Simulation summary

* C$_{10}$H$_{20}$CaN$_2$O$_8$S$_2$ (#2): r2SCAN+rVV10 B/G 2.10, longitudinal sound velocity v$_L$ 4.65 km s⁻¹, transverse sound velocity 2.51 km s⁻¹, average speed of sound 2.80 km s⁻¹, θ$_{Debye}$ 401 K, theoretical minimum κ$_L$ 1.2 W/m·K
* SrFe$_2$PN (#63): r2SCAN (remark: metallic, and in good metals electrons carry most of the heat) B/G 1.33, longitudinal sound velocity v$_L$ 6.21 km s⁻¹, transverse sound velocity 3.81 km s⁻¹, average speed of sound 4.20 km s⁻¹, θ$_{Debye}$ 513 K, theoretical minimum κ$_L$ 1.3 W/m·K
* CuC6H8O4·2H2O (P-1): r2SCAN+rVV10 B/G 2.25, longitudinal sound velocity v$_L$ 5.15 km s⁻¹, transverse sound velocity 2.72 km s⁻¹, average speed of sound 3.04 km s⁻¹, θ$_{Debye}$ 454 K, theoretical minimum κ$_L$ 1.5 W/m·K
* Mg6Ni5Rh (Cmmm): r2SCAN (remark: metallic, and in good metals electrons carry most of the heat) B/G 1.95, longitudinal sound velocity v$_L$ 5.63 km s⁻¹, transverse sound velocity 3.11 km s⁻¹, average speed of sound 3.46 km s⁻¹, θ$_{Debye}$ 429 K, theoretical minimum κ$_L$ 1.1 W/m·K
* barium chromate(V) (Ba$_3$Cr$_2$O$_8$) (#9): r2SCAN+U B/G 2.26, longitudinal sound velocity v$_L$ 4.89 km s⁻¹, transverse sound velocity 2.58 km s⁻¹, average speed of sound 2.88 km s⁻¹, θ$_{Debye}$ 343 K, theoretical minimum κ$_L$ 0.89 W/m·K
* LaMnF$_7$ (#14): r2SCAN+U B/G 1.70, longitudinal sound velocity v$_L$ 4.31 km s⁻¹, transverse sound velocity 2.47 km s⁻¹, average speed of sound 2.75 km s⁻¹, θ$_{Debye}$ 334 K, theoretical minimum κ$_L$ 0.86 W/m·K
* yttrium monocarbide (YC) (#12): r2SCAN+rVV10 (remark: metallic, and in good metals electrons carry most of the heat) B/G 1.64, longitudinal sound velocity v$_L$ 5.14 km s⁻¹, transverse sound velocity 2.98 km s⁻¹, average speed of sound 3.31 km s⁻¹, θ$_{Debye}$ 376 K, theoretical minimum κ$_L$ 0.90 W/m·K
* Sn$_3$SbSe$_6$ (#11): r2SCAN+rVV10 (remark: metallic, and in good metals electrons carry most of the heat) B/G 2.43, longitudinal sound velocity v$_L$ 2.89 km s⁻¹, transverse sound velocity 1.49 km s⁻¹, average speed of sound 1.67 km s⁻¹, θ$_{Debye}$ 165 K, theoretical minimum κ$_L$ 0.36 W/m·K